HSE06 hybrid DFT gives AgPt(PO4)2 (#2) a calculated energy gap for one spin direction of 4.19 eV.

HSE06 hybrid DFT gives Y2Al2Ge3 (#12) a calculated energy gap of 0.00 eV.